Simulation summary

Within r²SCAN+rVV10, P-3m1 TiSe2(0001) on Fm-3m PbF2(111) (remark: this method failed a lab check: work of separation) is found to have a work of separation of 0.28 J/m². Within r²SCAN+rVV10 with HSE06 band edges, a Sn (100) coating on Sr-terminated SrHfO₃ (010) is found to have an electron barrier of 2.07 eV. the ScB₂/InGaP₂ (001) interface was studied in DFT (r2SCAN), where its interface energy equals 0.51 J/m². P42/nmc ZrO2(101) on Cmcm Al2TiO5(010) was studied in r²SCAN+rVV10, where its work of separation equals 1.76 J/m², its shortest distance across equals 1.82 Å and its interface dipole equals -0.76 eV. Pm-3m LaCd(100) on P21/c TaON(111) was studied in r²SCAN+rVV10 with HSE06 band edges (remark: this method failed a lab check: a barrier's change between two metals on one substrate), where its electron barrier equals 0.13 eV and its hole barrier equals 2.94 eV. the interface between amorphous Zn₀.₈Al₀.₂O₁.₁ and GaSb was studied in r²SCAN with hybrid band edges (remark: a learned potential made the glass; this method failed its lab check), where its electron barrier equals 0.014 eV and its hole barrier equals 3.392 eV. Within a dielectric-dependent hybrid+SOC, the KTaₓNb₁₋ₓO₃ (x = 0.75)–KₓAg₁₋ₓNbO₃ (x = 0.5) heterointerface (substrate: LaGa₀.₇₅Lu₀.₂₅O₃(001)) is found to have a hole barrier from the first layer into the second of -0.426 eV, a computed first layer's gap of 3.483 eV and a computed second layer's gap of 2.712 eV. the Hf₂Ni/AlN (000-1) interface was studied in DFT (r2SCAN), where its interface energy equals 1.54 J/m². Within DFT (r2SCAN), the Mo₃Os/diamond (111) interface is found to have an interface energy of 4.01 J/m². Within r²SCAN with HSE06 band edges, NbGe2 on Ge(001) is found to have an electron barrier of 0.63 eV and a hole barrier of 0.03 eV. Within r²SCAN+rVV10, Au₂O₃ (110) on a SiO₂ (100) (P4₃2₁2) substrate is found to have a shortest distance across of 1.61 Å and an interface dipole of -3.04 eV. Within r²SCAN with HSE06 band edges, the TaB/GaAs (110) interface (remark: this method failed its lab check) is found to have an electron barrier of 0.52 eV and a hole barrier of 0.71 eV.